Calculated properties

fully passivated Si(100)-2×1 with one NH₂ on each dimer atom along one side of the row and one H on each along the other, band of the rock of CH3 bonded to Si (the highest in wavenumber of 3 such; 3 modes per cell) at the reacting site after the step N-H* + SiMe3(NMe2) → N-SiMe3* + HNMe2, simulation cell of 1.2 nm²; r2SCAN+rVV10 (remark: the product may have lower forms); harmonic wavenumber of the band's lowest mode 840 cm-1; harmonic wavenumber of the band's highest mode 863 cm-1
α-cristobalite SiO2(101) with 4.9 NH2 per nm², band of the umbrella of CH3 bonded to C (3 modes per cell) at the reacting site after the step N-H* + Hf(NEtMe)4 → N-Hf(NEtMe)3* + HNEtMe, 1.6 nm² cell; r2SCAN+rVV10 (remark: such values missed their lab check in r2SCAN+rVV10; one of several forms of this termination; the product may have lower forms); harmonic wavenumber of the band's lowest mode 1380 cm-1; harmonic wavenumber of the band's highest mode 1397 cm-1
β-Si3N4(0001) with 6.0 Si-H and 6.0 NH per nm², band of the bend of NH bonded to two Si (mixed with the antisymmetric Si-N stretch of NH bonded to two Si; 9 modes per cell), simulation cell of 1.5 nm²; r2SCAN+rVV10 (remark: such values missed their lab check in r2SCAN+rVV10); harmonic wavenumber of the band's lowest mode 1153 cm-1; harmonic wavenumber of the band's highest mode 1180 cm-1; harmonic wavenumber (as seen by a field normal to the surface) 1180 cm-1; harmonic wavenumber (as seen by a field parallel to the surface) 1156 cm-1